| formula | system | theory | remark | result |
|---|---|---|---|---|
| β-Si3N4(0001) with 6.0 NH2 and 6.0 NH per nm² | band of the rock of NH2 bonded to Si (5 modes per cell) at the reacting site before the step N-H* + Hf(NEtMe)4 → N-Hf(NEtMe)3* + HNEtMe, 1.5 nm² cell | rev-vdW-DF2 | not checked against measurements | infrared intensity (per cell, field normal to the surface) 3.3 km/mol |
| α-cristobalite SiO$_{2}$(101) surface with 4.9 single silanol groups per nm² | band of the rock of CH3 bonded to Si (the lower in wavenumber of 2 such; one mode per cell) at the reacting site after the step O-H* + SiMe2(NMe2)2 → O-SiMe2(NMe2)* + HNMe2, cell area 1.6 nm² | DFT (PBEsol) | not checked against measurements; the product may have lower forms; rough, from few k-points | infrared intensity (per cell, summed over both in-plane directions) 21 km/mol |
| clean Si(111)-2×2 with adatoms | band of the rock of CH3 bonded to Si (mixed with the wag of SiH2 bonded to C and Si; 2 modes per cell) at the reacting site after the step SiH3CH3(g) → SiH2CH3* + H* (at an adatom and the nearest rest atom (bare Si and bare Si)), cell area 1.5 nm² | r²SCAN+rVV10 | not checked against measurements; this method's intensities are noisy on Si and Ge, and weak ones by twofold or more; the product may have lower forms | infrared intensity (per cell, field normal to the surface) 76 km/mol |
| GaN(10-10), with one F on each top Ga and one H on each top N | band of the N-H stretch of hydrogen-bonded NH bonded to three Ga (6 modes per cell), cell area 1.0 nm² | DFT (PBEsol) | not checked against measurements | infrared intensity (per cell, field normal to the surface) 120 km/mol |
| pristine Ru(0001) | band of the symmetric Ru-O stretch of OH bonded to three Ru (mixed with the skeletal bend at Ru bonded to O and 9 Ru; one mode per cell) at the reacting site after the step H2O → OH* + H* (H2O dissociates at a bond to H), cell area 1.0 nm² | rev-vdW-DF2 | not checked against measurements; the product may have lower forms | infrared intensity (per cell, field normal to the surface) 2.0 km/mol |
| Al$_{2}$O$_{3}$(0001) (α phase, bare surface) | band of the C-H stretch of CH3 bonded to N (the 3rd highest in wavenumber of 3 such; 2 modes per cell) at the reacting site after the step SiMe3(NMe2) → SiMe3* + NMe2*, cell area 1.4 nm² | r²SCAN+rVV10 | not checked against measurements; the product may have lower forms | infrared intensity (per cell, field normal to the surface) 2.8 km/mol |
| hydroxylated monoclinic HfO$_{2}$($\bar{1}$11) with terminal and bridging OH densities of 2.3 and 2.3 nm⁻² respectively | band of the O-H stretch of hydrogen-bonded OH bonded to two Hf and Mo (one mode per cell) at the reacting site after the step Mo(CO)6 → Mo(CO)5* + CO, cell area 1.3 nm² | rev-vdW-DF2 | not checked against measurements; the product may have lower forms | infrared intensity (per cell, field normal to the surface) 0.2 km/mol |
| hydroxylated cubic bixbyite Y$_{2}$O$_{3}$(111) at a bridging OH coverage of 3.1 per nm² | band of the O-H stretch of OH bonded to three Y (6 modes per cell), cell area 1.9 nm² | DFT (PBEsol) | not checked against measurements; rough, from few k-points | infrared intensity (per cell, summed over both in-plane directions) 0.3 km/mol |
| 4H-SiC(0001) surface with each topmost Si atom terminated by one H | band of the antisymmetric deformation of CH3 bonded to Si (6 modes per cell) at the reacting site after the step Si-H* + SiMe3(NMe2) → Si-SiMe3* + HNMe2, cell area 1.0 nm² | DFT (PBEsol) | not checked against measurements; the product may have lower forms; rough, from few k-points | infrared intensity (per cell, summed over both in-plane directions) 29 km/mol |
| Ge(100)-2×1 saturated with one OH and one H per dimer (OH groups aligned on one side of the row) | band of the C-C stretch of CH3 bonded to C (mixed with the N-C stretch of CH3 bonded to N; rock of CH3 bonded to C; the lower in wavenumber of 2 such; one mode per cell) at the reacting site after the step O-H* + Hf(NEtMe)4 → O-Hf(NEtMe)3* + HNEtMe, cell area 1.3 nm² | DFT (PBEsol) | not checked against measurements; the product may have lower forms | infrared intensity (per cell, field normal to the surface) 7.8 km/mol |
| hydroxylated cubic bixbyite In$_{2}$O$_{3}$(111) at a bridging OH coverage of 3.4 per nm² | band of the Si-O stretch of O bonded to two In and Si (one mode per cell) at the reacting site after the step O-H* + SiMe3(NMe2) → O-SiMe3* + HNMe2, cell area 1.8 nm² | r²SCAN+rVV10 | not checked against measurements; noisy force constants; the product may have lower forms | infrared intensity (per cell, field normal to the surface) 180 km/mol |
| AlN(10-10), with one NH2 on each top Al and one H on each top N | band of the bend of NH bonded to three Al (the lower in wavenumber of 2 such; one mode per cell) at the reacting site before the step N-H* + MoO2Cl2 → N-MoO2Cl* + HCl, 0.9 nm² cell | DFT (PBEsol) | not checked against measurements; rough, from few k-points | infrared intensity (per cell, summed over both in-plane directions) 310 km/mol |